Relaxed structures from a DFT study of interstitial Li at the Ga core of the perfect 60° dislocation in GaP (F-43m)

They can include metastable forms and reference structures, such as a clean host or a free molecule. Learned potentials proposed many of the starting structures, and made any amorphous part.

The defect in the dipole's cell (Ga288LiP288, net moment 1 μB), relaxed in r2SCAN:
577
Lattice="18.2202 -18.9769 -0.8794 21.7806 18.9769 0.4988 0 0 15.4207" pbc="T T T"
P 23.857 -0.415 -0.226
P 22.122 -3.564 0
Ga 17.617 -2.769 -0.015
Ga 24.338 -2.758 0.008
P 20.067 -6.723 0.144
Ga 22.284 -5.934 0.124
P 15.469 -3.609 0.067
P 19.854 -16.209 0.187
Ga 15.506 -15.418 0.244
Ga 22.144 -15.413 0.188
P 22.299 -13.04 0.216
Ga 17.866 -12.25 0.244
Ga 24.572 -12.281 0.234
P 17.906 -9.889 0.245
P 24.622 -9.882 0.212
Ga 20.121 -9.09 0.203
P 26.88 -6.65 0.188
Ga 15.634 -5.955 0.202
P 29.173 -3.296 0.173
P 15.651 -13.059 0.302
Ga 26.876 -9.077 0.251
Ga 29.132 -5.761 0.251
P 10.662 -0.661 0.264
Ga 13.524 -9.122 0.36
P 13.469 -6.794 0.361
Ga 11.185 -2.931 0.385
P 11.328 -9.899 0.484
Ga 31.639 -2.634 0.46
Ga 9.107 -6.134 0.589
P 38.894 -0.419 0.617
P 6.884 -6.788 0.696
P 9.096 -3.846 0.707
P 32.288 -0.321 0.683
Ga 34.587 0.423 0.652
Ga 4.984 -2.749 0.842
P 35.064 2.759 0.805
Ga 33.118 6.766 0.926
P 5.525 -0.431 1.034
Ga 7.871 0.296 1.044
Ga 1.177 0.423 1.001
Ga 30.902 3.808 0.977
P 30.893 6.104 1.03
P 8.491 2.629 1.106
Ga 28.668 9.875 1.13
P 28.741 3.011 1.163
Ga 10.911 3.314 1.231
P 10.88 5.772 1.211
Ga 26.502 6.801 1.237
P 13.132 9.083 1.229
P 26.462 9.128 1.236
P 24.339 5.947 1.323
Ga 13.125 6.656 1.281
P 19.873 9.076 1.333
Ga 15.388 9.873 1.3
Ga 22.089 9.883 1.313
P 22.147 12.245 1.337
P 15.451 12.266 1.3
Ga 17.724 13.033 1.346
Ga 24.361 13.07 1.3
P 15.621 2.725 1.412
Ga 17.835 3.54 1.444
Ga 24.472 3.598 1.392
P 17.693 5.911 1.362
Ga 19.91 6.71 1.362
P 17.922 15.403 1.402
P 24.535 15.424 1.374
Ga 20.209 16.214 1.414
P 13.862 -0.515 1.494
P 22.322 2.75 1.466
Ga 16.01 0.366 1.593
P 20.536 -0.422 1.681
P 27.169 -0.34 1.71
Ga 22.708 0.405 1.674
P 18.758 -3.573 1.934
Ga 20.945 -2.77 1.9
Ga 29.095 0.854 1.943
P 25.574 -3.514 1.976
Ga 14.345 -2.813 1.976
Ga 27.829 -2.657 2.028
Ga 18.791 -15.406 2.124
Ga 21.194 -12.247 2.145
P 21.243 -9.875 2.132
Ga 23.483 -9.092 2.13
P 16.745 -6.743 2.13
P 23.447 -6.709 2.067
Ga 18.934 -5.934 2.063
Ga 25.683 -5.898 2.092
P 16.546 -16.231 2.157
P 18.954 -13.042 2.164
Ga 14.596 -12.242 2.245
P 27.997 -9.919 2.197
Ga 16.808 -9.096 2.177
P 30.266 -6.619 2.207
P 14.613 -9.903 2.273
Ga 12.37 -6.034 2.305
Ga 32.558 -5.893 2.343
P 12.255 -3.715 2.291
Ga 10.225 -9.163 2.435
P 32.723 -3.507 2.391
P 10.201 -6.858 2.49
Ga 35.073 -2.756 2.457
Ga 5.844 -5.968 2.646
P 35.603 -0.424 2.562
Ga 37.883 0.402 2.561
Ga 31.382 0.685 2.641
P 5.932 -3.63 2.745
Ga 8.144 -2.972 2.674
Ga 34.096 3.641 2.754
P 34.173 5.969 2.833
P 2.212 -0.398 2.923
P 31.895 2.959 2.873
P 8.763 -0.706 2.996
Ga 4.503 0.411 2.957
P 5.013 2.75 2.993
Ga 7.365 3.472 3.028
P 7.466 5.871 3.048
Ga 29.802 6.829 2.987
P 29.772 9.138 3.036
P 27.615 6.044 3.144
Ga 9.75 6.623 3.118
Ga 12.007 9.921 3.138
P 12.171 2.609 3.196
Ga 27.679 3.72 3.166
P 14.302 5.885 3.232
P 16.518 9.076 3.237
P 23.184 9.091 3.233
Ga 25.374 9.922 3.167
P 25.41 12.26 3.211
Ga 12.619 0.237 3.312
P 25.58 2.796 3.325
Ga 14.407 3.492 3.299
P 21.036 5.92 3.294
Ga 16.541 6.693 3.275
Ga 23.227 6.735 3.251
Ga 18.759 9.865 3.259
P 18.825 12.236 3.271
Ga 21.066 13.041 3.272
P 21.264 15.404 3.331
Ga 23.512 16.241 3.316
P 19.001 2.747 3.394
Ga 21.189 3.559 3.376
P 17.192 -0.429 3.565
P 23.868 -0.413 3.642
Ga 19.364 0.392 3.565
Ga 26.011 0.475 3.615
Ga 17.615 -2.77 3.838
P 15.467 -3.61 3.921
P 22.12 -3.566 3.855
Ga 24.335 -2.757 3.861
P 19.859 -16.209 4.044
Ga 22.146 -15.413 4.044
P 20.066 -6.724 3.999
P 26.879 -6.652 4.042
Ga 22.282 -5.935 3.978
P 29.167 -3.297 4.022
Ga 15.507 -15.419 4.099
P 22.3 -13.04 4.072
Ga 17.867 -12.251 4.099
Ga 24.573 -12.281 4.089
P 17.906 -9.89 4.1
P 24.622 -9.883 4.067
Ga 20.121 -9.091 4.057
Ga 26.875 -9.077 4.106
Ga 15.633 -5.957 4.057
Ga 29.131 -5.758 4.103
P 10.662 -0.66 4.12
P 15.652 -13.06 4.157
Ga 13.522 -9.124 4.215
P 13.468 -6.796 4.216
Ga 11.185 -2.929 4.24
P 11.326 -9.903 4.339
Ga 31.63 -2.645 4.308
Ga 9.106 -6.132 4.444
P 6.883 -6.782 4.549
P 38.916 -0.424 4.477
P 32.29 -0.334 4.503
Ga 34.596 0.42 4.498
P 9.096 -3.844 4.562
Ga 4.983 -2.749 4.697
P 35.065 2.757 4.658
Ga 30.885 3.788 4.841
Ga 33.113 6.759 4.783
P 5.52 -0.43 4.889
Ga 7.869 0.296 4.899
Ga 1.189 0.422 4.859
P 30.89 6.09 4.889
P 8.489 2.629 4.961
Ga 28.665 9.882 4.982
P 28.757 2.936 5.089
Ga 10.91 3.314 5.086
P 10.88 5.771 5.066
Ga 13.124 6.654 5.137
Ga 26.49 6.821 5.062
P 13.132 9.081 5.085
P 26.456 9.142 5.075
Ga 24.468 3.594 5.244
P 17.693 5.912 5.216
P 24.336 5.946 5.172
Ga 19.911 6.71 5.217
P 19.873 9.077 5.188
Ga 15.389 9.87 5.156
Ga 22.089 9.885 5.166
P 22.145 12.247 5.191
P 15.453 12.262 5.156
Ga 17.725 13.03 5.202
Ga 24.361 13.069 5.155
P 24.534 15.424 5.23
P 13.864 -0.514 5.349
P 15.622 2.726 5.267
P 22.314 2.752 5.317
Ga 17.836 3.541 5.297
P 17.927 15.397 5.257
Ga 20.213 16.212 5.269
Ga 16.012 0.367 5.448
P 20.519 -0.425 5.53
Ga 22.684 0.404 5.515
P 27.19 -0.34 5.586
Ga 20.937 -2.772 5.75
P 18.752 -3.576 5.787
P 25.568 -3.518 5.828
Ga 14.347 -2.812 5.831
P 23.444 -6.713 5.921
Ga 18.932 -5.936 5.918
Ga 25.678 -5.9 5.944
Ga 27.82 -2.651 5.872
P 16.547 -16.232 6.012
Ga 18.791 -15.407 5.979
P 18.953 -13.043 6.019
Ga 21.194 -12.248 6
P 21.242 -9.877 5.987
Ga 16.807 -9.096 6.032
Ga 23.481 -9.094 5.984
P 16.743 -6.744 5.984
Ga 14.598 -12.242 6.099
P 14.613 -9.903 6.128
P 27.997 -9.92 6.051
P 30.267 -6.62 6.058
P 12.256 -3.713 6.146
Ga 29.083 0.83 6.141
Ga 12.372 -6.032 6.16
Ga 32.559 -5.895 6.197
P 32.727 -3.51 6.239
Ga 10.227 -9.157 6.288
P 10.202 -6.853 6.345
Ga 35.077 -2.756 6.308
P 35.619 -0.426 6.407
Ga 37.891 0.401 6.411
Ga 5.844 -5.968 6.501
Ga 8.144 -2.972 6.529
Ga 31.474 0.662 6.482
P 5.932 -3.631 6.6
Ga 34.102 3.64 6.61
P 31.903 2.956 6.731
P 34.176 5.968 6.688
P 2.211 -0.398 6.786
Ga 4.503 0.41 6.816
P 5.013 2.75 6.85
Ga 29.793 6.843 6.831
P 8.763 -0.706 6.851
Ga 7.365 3.472 6.884
P 7.466 5.87 6.904
P 29.772 9.15 6.887
Ga 27.649 3.817 6.96
P 27.587 6.117 6.98
Ga 9.75 6.622 6.973
Ga 12.007 9.921 6.992
Ga 25.377 9.914 7.023
P 12.172 2.609 7.051
P 14.303 5.884 7.087
P 21.038 5.921 7.149
Ga 16.541 6.693 7.131
Ga 23.229 6.737 7.102
P 16.519 9.076 7.094
P 23.184 9.092 7.087
Ga 18.759 9.865 7.115
P 18.825 12.236 7.129
P 25.412 12.255 7.067
Ga 21.066 13.041 7.129
Ga 12.62 0.237 7.167
P 19 2.747 7.249
P 25.583 2.799 7.17
Ga 14.407 3.492 7.155
Ga 21.186 3.559 7.229
P 21.263 15.405 7.191
Ga 23.511 16.241 7.173
P 17.192 -0.428 7.423
Ga 19.366 0.393 7.423
Ga 25.939 0.451 7.415
P 23.81 -0.421 7.489
P 22.106 -3.573 7.707
Ga 17.616 -2.769 7.695
Ga 24.313 -2.76 7.699
Ga 22.277 -5.94 7.832
P 15.468 -3.608 7.777
P 19.856 -16.21 7.901
Ga 22.145 -15.415 7.9
P 22.299 -13.041 7.927
Ga 24.572 -12.282 7.945
P 24.621 -9.884 7.922
Ga 20.119 -9.093 7.912
P 20.062 -6.728 7.854
P 26.878 -6.653 7.894
Ga 15.635 -5.955 7.912
P 29.174 -3.296 7.86
Ga 15.509 -15.418 7.954
P 15.652 -13.061 8.012
Ga 17.866 -12.252 7.954
P 17.904 -9.891 7.955
Ga 26.875 -9.079 7.96
Ga 29.132 -5.759 7.951
P 10.662 -0.659 7.974
Ga 13.525 -9.12 8.07
P 13.469 -6.792 8.071
Ga 11.185 -2.929 8.095
P 11.329 -9.894 8.193
Ga 31.661 -2.631 8.158
Ga 9.107 -6.132 8.299
P 38.898 -0.42 8.344
P 6.883 -6.783 8.405
P 9.096 -3.844 8.417
P 32.365 -0.337 8.366
Ga 34.632 0.412 8.351
P 35.072 2.753 8.512
Ga 4.984 -2.75 8.553
Ga 33.118 6.772 8.633
P 5.523 -0.431 8.745
Ga 1.179 0.421 8.721
Ga 30.885 3.831 8.678
P 30.891 6.123 8.735
Ga 7.871 0.296 8.755
P 8.49 2.629 8.817
Ga 28.666 9.881 8.839
Ga 29.114 0.833 8.936
P 28.705 3.104 8.887
Ga 10.911 3.314 8.941
P 10.881 5.772 8.921
Ga 26.49 6.821 8.935
P 13.133 9.082 8.94
P 26.456 9.143 8.942
P 24.334 5.95 9.028
Ga 13.125 6.654 8.992
P 19.874 9.077 9.043
Ga 15.389 9.872 9.013
Ga 22.091 9.883 9.022
P 22.147 12.245 9.047
P 15.452 12.265 9.014
Ga 24.362 13.068 9.01
P 15.622 2.725 9.123
Ga 24.463 3.6 9.078
P 17.694 5.912 9.072
Ga 19.911 6.71 9.071
Ga 17.725 13.032 9.06
P 17.922 15.402 9.117
P 24.535 15.423 9.085
Ga 20.209 16.214 9.128
P 13.863 -0.514 9.205
P 22.313 2.753 9.173
Ga 17.836 3.54 9.153
Ga 16.011 0.367 9.304
P 20.519 -0.424 9.395
P 27.147 -0.332 9.402
Ga 22.683 0.407 9.384
P 18.754 -3.576 9.645
Ga 20.939 -2.771 9.609
P 25.534 -3.528 9.674
Ga 14.346 -2.813 9.687
Ga 27.759 -2.682 9.651
Ga 18.79 -15.407 9.836
P 21.24 -9.878 9.843
Ga 23.48 -9.097 9.839
P 16.743 -6.746 9.84
P 23.44 -6.716 9.776
Ga 18.932 -5.936 9.774
Ga 25.674 -5.91 9.795
P 16.543 -16.232 9.87
P 18.952 -13.044 9.875
Ga 21.193 -12.249 9.855
P 27.997 -9.919 9.906
Ga 16.805 -9.099 9.888
P 30.269 -6.617 9.909
Ga 14.589 -12.25 9.952
P 14.61 -9.908 9.982
Ga 12.371 -6.032 10.015
P 12.256 -3.713 10.001
Ga 10.226 -9.159 10.144
Ga 32.561 -5.89 10.057
P 32.721 -3.503 10.105
P 10.202 -6.854 10.2
Ga 35.071 -2.754 10.171
Ga 31.26 0.679 10.201
P 35.585 -0.42 10.296
Ga 37.871 0.402 10.287
Ga 5.844 -5.968 10.357
Ga 8.144 -2.972 10.385
Ga 34.07 3.622 10.449
P 5.932 -3.63 10.456
P 34.164 5.956 10.537
P 2.212 -0.4 10.641
P 31.862 2.93 10.557
P 8.764 -0.706 10.707
Ga 4.504 0.41 10.671
P 5.013 2.749 10.705
Ga 7.365 3.471 10.739
Ga 29.795 6.839 10.691
P 29.772 9.146 10.745
Ga 27.638 3.775 10.841
P 7.466 5.87 10.759
Ga 9.751 6.622 10.829
Ga 12.008 9.919 10.847
P 12.172 2.609 10.907
P 14.303 5.884 10.943
P 27.596 6.088 10.852
P 16.52 9.076 10.949
P 23.184 9.091 10.943
Ga 25.375 9.921 10.882
P 25.411 12.259 10.924
Ga 12.62 0.237 11.023
P 25.56 2.818 11.027
Ga 14.408 3.492 11.011
P 21.036 5.922 11.006
Ga 16.542 6.692 10.986
Ga 23.227 6.737 10.959
Ga 18.761 9.864 10.97
P 18.826 12.235 10.984
Ga 21.068 13.04 10.984
P 21.264 15.403 11.045
Ga 23.512 16.238 11.028
P 19 2.747 11.106
Ga 21.186 3.561 11.084
Li 28.986 -0.679 11.25
P 17.19 -0.429 11.28
P 23.854 -0.409 11.349
Ga 19.362 0.393 11.282
Ga 25.979 0.503 11.276
P 15.468 -3.609 11.633
P 22.118 -3.566 11.566
Ga 17.616 -2.77 11.551
Ga 24.328 -2.75 11.572
P 20.065 -6.724 11.709
Ga 22.282 -5.935 11.689
P 29.151 -3.284 11.717
P 19.857 -16.21 11.756
Ga 15.496 -15.42 11.804
Ga 22.145 -15.414 11.755
P 22.3 -13.041 11.783
Ga 17.863 -12.252 11.808
Ga 24.573 -12.282 11.8
P 17.904 -9.89 11.81
P 24.621 -9.883 11.777
Ga 20.12 -9.091 11.768
Ga 26.875 -9.081 11.816
P 26.872 -6.651 11.75
Ga 15.634 -5.956 11.767
Ga 29.128 -5.788 11.805
P 10.663 -0.66 11.83
P 15.646 -13.061 11.866
Ga 13.524 -9.123 11.924
P 13.469 -6.795 11.926
P 11.328 -9.9 12.047
Ga 11.186 -2.929 11.951
Ga 31.65 -2.627 12.026
Ga 9.107 -6.132 12.155
P 38.906 -0.424 12.198
P 32.142 -0.276 12.188
Ga 34.515 0.435 12.203
P 6.884 -6.783 12.262
P 9.097 -3.844 12.273
Ga 4.984 -2.75 12.409
P 35.047 2.76 12.361
Ga 30.903 3.801 12.528
Ga 33.118 6.764 12.486
P 5.523 -0.432 12.601
Ga 7.871 0.295 12.61
Ga 1.183 0.422 12.574
P 30.895 6.1 12.589
P 8.49 2.629 12.672
P 28.738 3.032 12.744
Ga 28.667 9.882 12.695
Ga 10.911 3.314 12.796
P 10.881 5.772 12.776
Ga 13.125 6.654 12.847
Ga 26.49 6.826 12.787
P 13.133 9.082 12.795
P 26.457 9.146 12.797
Ga 24.456 3.603 12.95
P 17.695 5.912 12.928
P 24.335 5.953 12.887
Ga 19.912 6.71 12.929
P 19.875 9.076 12.899
Ga 15.39 9.871 12.867
Ga 22.091 9.883 12.878
P 22.147 12.244 12.903
P 15.454 12.264 12.868
Ga 17.727 13.031 12.914
Ga 24.363 13.066 12.869
P 24.535 15.422 12.942
P 15.623 2.725 12.979
P 22.31 2.753 13.03
Ga 17.837 3.54 13.01
P 17.924 15.399 12.972
Ga 20.211 16.211 12.982
P 13.863 -0.514 13.061
P 20.526 -0.423 13.247
Ga 16.011 0.367 13.161
Ga 22.692 0.408 13.232
P 27.195 -0.324 13.266
P 18.757 -3.574 13.5
P 25.573 -3.509 13.539
Ga 14.346 -2.813 13.542
Ga 20.942 -2.771 13.466
P 23.448 -6.707 13.632
Ga 18.934 -5.934 13.629
Ga 27.828 -2.668 13.611
P 16.535 -16.232 13.72
Ga 18.785 -15.407 13.688
P 18.951 -13.043 13.729
Ga 21.193 -12.247 13.71
P 21.242 -9.875 13.698
Ga 16.808 -9.095 13.743
Ga 23.483 -9.091 13.695
P 16.745 -6.743 13.695
Ga 25.684 -5.896 13.659
Ga 29.045 0.962 13.713
Ga 14.597 -12.241 13.81
P 14.613 -9.902 13.838
P 27.997 -9.918 13.762
P 30.266 -6.612 13.771
Ga 12.372 -6.033 13.87
Ga 32.56 -5.886 13.906
P 12.256 -3.714 13.857
Ga 10.228 -9.16 13.998
P 32.722 -3.497 13.958
Ga 35.071 -2.75 14.02
P 10.202 -6.856 14.055
P 35.557 -0.412 14.114
Ga 37.856 0.404 14.119
Ga 5.844 -5.97 14.214
Ga 8.144 -2.973 14.24
Ga 31.378 0.7 14.247
P 5.932 -3.632 14.311
Ga 34.105 3.646 14.318
P 31.903 2.971 14.432
P 34.174 5.972 14.397
P 2.214 -0.399 14.495
Ga 4.505 0.411 14.526
Ga 29.807 6.835 14.544
P 8.763 -0.707 14.562
P 5.014 2.75 14.56
Ga 7.366 3.472 14.594
P 7.466 5.871 14.614
P 29.775 9.143 14.599
Ga 27.645 3.801 14.685
P 27.602 6.102 14.701
Ga 9.751 6.622 14.684
Ga 12.007 9.921 14.701
Ga 25.378 9.912 14.743
P 12.171 2.608 14.762
P 14.302 5.884 14.797
Ga 16.541 6.692 14.841
Ga 23.229 6.737 14.819
P 16.519 9.075 14.803
P 23.185 9.091 14.801
Ga 18.759 9.864 14.825
P 18.826 12.235 14.839
P 25.413 12.253 14.782
Ga 21.067 13.04 14.839
Ga 12.619 0.237 14.878
P 25.575 2.813 14.882
Ga 14.407 3.492 14.865
Ga 21.188 3.559 14.946
P 21.039 5.92 14.863
P 21.265 15.402 14.9
Ga 23.512 16.24 14.883
P 19.002 2.747 14.963
P 17.195 -0.428 15.135
Ga 19.369 0.393 15.138
Ga 25.982 0.492 15.173
